First-principles data

At the r2SCAN+rVV10 level, a shorted capacitor of polar (Pca21) Hf0.5Zr0.5O2 (001) between Mo(110) electrodes (8 cation planes thick, ordered alloy, bcc Mo strained to fit the film, abrupt single-domain model, polarization counted from cubic fluorite, polarized from bottom to top, with one added O atom between cation planes 1 and 2 from the bottom, one per 79 Å², neutral cell) (remark: not checked against measurements; the defect may be spread over several sites) shows an uncorrected formation energy of the extra O referenced to O2 at 0 K of -2.31 eV, a number of electrons donated by the defect to the bottom electrode's own atoms (Bader analysis) of -0.52, a ΔN_e (Bader, defect to top electrode's own atoms) of -0.09 and a Bader charge of the added O of -1.26 e. According to HSE06 ΔSCF on r2SCAN geometries, an O atom (of a hydroxyl; neighbours In at 2.14 Å (which has 6 O), In at 2.40 Å (5 O); H at 0.988 Å; 0.99 Å from the defect) at an O vacancy holding two H (charge +2; as one H on metal and a hydroxyl; the missing O was bonded to 2 In and 1 Ga; nearest metals Ga at 1.8 Å, In at 2.3 Å, In at 2.4 Å, Zn at 3.4 Å and Zn at 3.7 Å) in a-InGaZnO (In:Ga:Zn = 5:1:6) (remark: a learned potential made the glass; without the cell's charged background, about 0.2 eV higher per unit of positive charge) has an E_B(O 1s) − ⟨E_B(O 1s, defect-free film)⟩ of 0.92 eV. According to PBEsol on r2SCAN+rVV10 geometries, a short-circuited Ru(0001)/ZrO2(111)/Ru(0001) capacitor with a polar Pca2_1 film (6 cation planes thick, hcp Ru strained to fit the film, abrupt single-domain model, polarization counted from cubic fluorite, with 1/2 H added for each outermost cation at its top interface, polarized toward the top interface) (remark: not checked against measurements) has a ΔΦ_Bn (top interface, vs. stoichiometric interface) of -0.11 eV. At the r²SCAN level, an O atom (bonded to 3 In; 3.74 Å from the defect) at an O vacancy (charge +2; the missing O was bonded to 1 In and 2 Zn; nearest metals Zn at 2.0 Å, Zn at 2.1 Å, In at 2.3 Å, Zn at 3.2 Å and In at 3.6 Å) in amorphous indium-zinc oxide (5:1 In:Zn) (remark: not checked against measurements; a learned potential made the glass; without the cell's charged background, about 0.2 eV higher per unit of positive charge; with the core hole its sign may differ) shows an initial-state O 1s core-level shift (CLS) from the mean O binding energy in the defect-free film of -0.15 eV and a defect-induced initial-state shift in the O 1s binding energy of the same atom of 0.30 eV. According to ωB97M-V/SMD//B3LYP-D4, the sixth intermediate in the aqueous cleavage of the Si-N bond of Si(NH2)2-NH in the ring Si(NH2)2NH(SiH2NH)3 (a cluster model of silicon nitride) by water (helped by H3PO4) (3 further explicit waters, etchant at 1 mol/L, associative path; at this point: adduct) has a Si–N(leaving group) Wiberg bond index of 0.55, an IAO net charge q(Si) of the central atom of 1.74 e, a leaving N atom charge (IAO) of -0.97 e and a Wiberg bond order of the new Si–O bond of 0.80. According to LAK on r2SCAN geometries, Tl-substituted Si3Ge (P-4m2, 12.5% of the Ge sublattice, dopant concentration 1.5×10²¹ cm⁻³) (ordered alloy, neutral dopants in a periodic supercell, undoped r2SCAN lattice parameters, without SOC) (remark: the same calculation in HSE06 missed its lab check) has a theoretical band-gap change ΔE_g for jellium hole doping of the pure host to the same carrier concentration of 0.030 eV, an optical effective mass of the undoped host with the same number of holes in a jellium background of 0.391 m₀ and an unscreened plasma frequency ħω_p (undoped host, same hole density, compensating jellium) of 2.31 eV. According to PBEsol on r2SCAN geometries, Sb on Ta's site in Ta5N6 [P63/mcm] (the lowest of the inequivalent sites) (remark: not checked against measurements) has a heat of solution of antimony (references: bulk Sb and bulk Ta) of 5.73 eV. According to HISS, near-interface N_C in SiO2/4H-SiC (polar faces) (3.9 Å into the 4H-SiC from interface 1, the Si face, (0001), of 4H-SiC against SiO2, at a site bonded to 4 Si, Fermi level at the VBM of 4H-SiC, against N2 molecules and graphite) (remark: one site in one model; not checked against measurements) has a defect formation energy in charge state +1 of -2.85 eV and a defect formation energy in charge state -1 of 4.36 eV. According to RPBE on r2SCAN geometries, a single interstitial Zn atom in a-Ru50Zr50 (initially placed in the largest voids and relaxed, averaged over sites) (remark: the same calculation in r2SCAN missed its lab check; a learned potential made the glass; single hops understate the barrier to diffusion) has an activation energy of the lowest-barrier elementary jump of 0.77 eV. At the rev-vdW-DF2 level, the band of the O-H stretch of weakly hydrogen-bonded OH bonded to Si (one mode per cell) at the reacting site before the step O-SiMe3* + SiH2Cl2 → O-SiH2Cl* + SiMe3Cl (earlier: SiMe3(NMe2) binds at O-H and loses NMe2 as HNMe2) on α-cristobalite SiO2(101) with a single-silanol density of 4.9 nm⁻² (cell area 1.6 nm²) (remark: not checked against measurements) shows an absolute IR intensity A per cell (E-field perpendicular to the surface) of 16 km/mol. At the PBEsol on rescaled r2SCAN geometries level, the bound O–vacancy pair, with the vacancy on the C site, in niobium carbide [Fm-3m, no. 225] (O adjacent to 6 Nb) (remark: not checked against measurements) shows an E_b of interstitial O to the vacancy (no ZPE, E_b > 0 for attraction) of 4.34 eV and a zero-point-corrected vacancy binding energy E_bind of interstitial O (ZPE from r2SCAN, positive when binding is favorable) of 4.35 eV. According to rev-vdW-DF2, Ni(dmap)2 adsorbed on Ni/Si-terminated NiSi(111) precovered with 2.6 H per nm² (1.54 nm² cell, dmap: 1-dimethylamino-2-propoxide) has a q_Bader(ads) of -1.58 e, an adsorption-induced work function change of -1.30 eV and a largest harmonic frequency of the adsorbed species of 3069 cm⁻¹.